Computed values

| compound | space group | method | bandgap calculated with the DD-RSH-CAM functional [eV] |
|---|---|---|---|
| ordered As2Se0.75S2.25 | P-1, no. 2 | DD-RSH-CAM | 1.50 |